r²SCAN predicts that Al2SnS4 (space group I4) has an average volume per atom of 24 Å³/atom.
r²SCAN predicts that WC-type NbN (space group P-6m2) has a ρ of 8.17 g cm⁻³, a formation energy with respect to competing phases of 7 meV atom⁻¹, a crystal binding energy relative to isolated atoms of 6.93 eV atom⁻¹ and a total density of states (TDOS) at E_F of 0.08 per eV per atom. When NbN (cubic, Fm-3m) is measured, the density is 8.47 g/cm³ (298 K). When NbN (phase not stated) is measured, the cohesive energy is 347 kcal/mol.